First-principles data

orthorhombic U2NaO2Br6 (Immm) / r²SCAN+rVV10 / me*[001]: 26 m_0 / me*[010]: 30 m_0
trigonal PtTlLiF6 (P-31c) / r²SCAN / effective mass of electrons in the (001) plane: 6.8 m_0 / me*[001]: 4.9 m_0
rhombohedral ordered Cd0.2Zn0.8Se (R3m) / r²SCAN / effective mass of electrons in the (001) plane: 0.13 m_0 / me*[001]: 0.13 m_0
tetragonal ZnCu2O4 (I41/a) / r²SCAN / effective mass of electrons in the (001) plane: 5.0 m_0 / me*[001]: 5.4 m_0
triclinic Cr3VP6O24 (P1) / r²SCAN+U / electron effective mass at 20° from [01−1]: 5.6 m_0 / electron effective mass at 17° from [1−10]: 6.5 m_0 / electron effective mass at 8° from [101]: 16 m_0
Sr2NpN3 (Cmc21) / r²SCAN / me*[010]: 1.4 m_0 / me*[001]: 4.6 m_0
orthorhombic Rb8As2Te (Immm) / r²SCAN+rVV10 / me*[010]: 0.21 m_0 / conduction-band effective mass along a: 0.21 m_0 / me*[001]: 0.23 m_0
monoclinic Np3K2CsS8 (Pc) / r²SCAN+rVV10 / me*[010]: 3.6 m_0 / electron effective mass at 2° from the c axis: 4.4 m_0